Calculated properties

r²SCAN+rVV10 run on α-cristobalite SiO2(101) with a single-silanol density of 4.9 nm⁻², reaction O-Si(SiCl3)Cl2* + H2O + NH3 → O-Si(SiCl3)Cl(OH)* + NH3·HCl (co-reactant's ligand exchange; following O-H* + Si2Cl6 → O-Si(SiCl3)Cl2* + HCl; the grafted Si is bonded to one O of the surface; SiCl3 = trichlorosilyl), 1.63 nm² surface cell finished: energy of the slab's highest occupied state with respect to vacuum prior to reaction = -7.78 eV, vacuum-referenced LUMO level of the slab prior to the reaction = -1.76 eV, change in outward dipole moment per cell from the initial surface to the transition state = 0.09 e Å, transition-state Hirshfeld charge of the reacting silicon atom = 0.34 e